Simulation summary

- MgScGaO4 (space group R3m, rhombohedral): PBE (remark: doubtful) directionally averaged hole effective mass (harmonic mean) 1.465 m₀
- CdTiCl6 (space group C2, monoclinic): LAK (remark: doubtful) directionally averaged hole effective mass (harmonic mean) 1.898 m₀
- MgZn3O4 (space group Amm2, orthorhombic): r2SCAN directionally averaged hole effective mass (harmonic mean) 0.739 m₀
- HfZrSiGeO8 (space group I-4m2, tetragonal): PBEsol directionally averaged hole effective mass (harmonic mean) 2.671 m₀, ΔE_mix vs. I-4m2 HfZrSi2O8 and I-4m2 HfZrGe2O8 6.332 meV atom⁻¹
- MgSiO3 (space group C2/m, monoclinic): LDA directionally averaged hole effective mass (harmonic mean) 2.598 m₀
- SnPtS2Se2 (space group Pm, monoclinic), 2D slab, 2 layers: PBE+D3(BJ) directionally averaged hole effective mass (harmonic mean) 0.460 m₀
- Li2ScBiS4 (space group C2/m): PBEsol directionally averaged hole effective mass (harmonic mean) 0.655 m₀, G_Hill 31.02 GPa, polycrystalline Young's modulus (Hill) 77.25 GPa
- Sc3AlN4 (space group C2/m): PBE (remark: doubtful: the gap is so narrow that the bands may be inverted) directionally averaged hole effective mass (harmonic mean) 0.388 m₀
- Ga3Al3Sb5P (space group Cm, monoclinic): PBE+D3(BJ) directionally averaged hole effective mass (harmonic mean) 0.118 m₀
- CdI2-type PtO2, 2D slab, 4 layers: LDA (VWN) directionally averaged hole effective mass (harmonic mean) 1.957 m₀
- SnGeCr2Te6, 2D slab: PBE directionally averaged hole effective mass (harmonic mean) 0.187 m₀, maximum site-projected spin moment 2.860 μB
- BiSbTe3 (space group P2/m, monoclinic), 2D slab, 2 layers: PBE+D3 directionally averaged hole effective mass (harmonic mean) 0.257 m₀